Simulation summary

PET-OMat-S (machine-learned potential) gives Ga2AlN3 (C2221, orthorhombic) an E_form of -0.83 eV/atom.

PET-MAD-S 1.6 (machine-learned potential) gives KBrCl2 (P63/mmc, hexagonal) (remark: without LO-TO splitting) a highest-frequency Γ mode without LO–TO splitting of 275 1/cm.